elementary step RhCl(CO)<sub>2</sub>* → RhCl(CO)* + CO* on Rh(211) at an B precoverage of 10.3 nm⁻², slab area 1.07 × 10⁻¹⁴ cm² per cell; optB88-vdW//rev-vdW-DF2 (remark: the same calculation in rev-vdW-DF2 missed its lab check on clean surfaces' barriers; it may split as it lands); activation barrier from the adsorbed reactant: 0.18 eV
splitting of surface-bound SiHCl<sub>3</sub> into adsorbed SiHCl<sub>2</sub> and one chlorine adatom on the silicon-terminated (10-12) face of NbSi<sub>2</sub> precovered with 5.2 iodine atoms per square nanometer, slab area 1.53 × 10⁻¹⁴ cm² per cell; r2SCAN+rVV10//rev-vdW-DF2 (remark: the same calculation in rev-vdW-DF2 missed its lab check on clean surfaces' barriers; the surface itself rearranges); activation barrier from the adsorbed reactant: 1.71 eV